First-principles data

| formula | symmetry | system | method | remark | result |
|---|---|---|---|---|---|
| monoclinic TiSiN2O(0 1 0) surface | Cc | 8.7 Å film | DFT-PBEsol | - | E_vac − E_CBM 3.39 eV |
| cubic Pb4Te3S | Pm-3m | - | LDA (VWN) | doubtful: it includes the strain energy of another functional's geometry | ΔH_mix relative to PbS (Fm-3m) and PbTe (Fm-3m) 59.85 meV per atom |
| rhombohedral MoV2TaO6 | R3 | - | r²SCAN+rVV10 | doubtful: it includes the strain energy of another functional's geometry | ΔH_mix relative to V3MoO6 (R3) and Ta3MoO6 (R3) -39.98 meV per atom |
| cubic CuY | Pm-3m | - | WC | - | density of states within about 0.2 eV of the Fermi energy 0.597 states/eV per atom; average electron speed at the Fermi level 5.729 10⁵ m/s |
| monoclinic BiCdS2Br(1 0 0) surface | C2/m | 6.6 Å film | DFT-PBEsol | - | valence band maximum below the vacuum level 4.90 eV |
| hexagonal CoIrMn2Ge2 | P-6m2 | copper replacing iridium, 1 in 6 | DFT-PBEsol | - | density of states within about 0.4 eV of the Fermi energy 0.718 states/eV per atom; spin polarisation near the Fermi level -11.26 %; net spin magnetic moment per cell 36.56 μ_B; highest spin moment of any atom 2.732 μ_B |
| hexagonal AlBNP | P-6m2 | titanium replacing aluminum, under +1.5% of biaxial strain in the (0001) plane (on the ordered crystal's own axes), 25% Ti | HSEsol | - | calculated width of the largest electronic gap close to EF 0.976 eV; calculated energy of the lowest unoccupied state relative to the highest occupied state 0.000 eV |
| cubic TlLi3Te3 | Pm-3m | - | DFT-r2SCAN | doubtful | density of states within about 0.4 eV of the Fermi energy 0.328 states/eV per atom |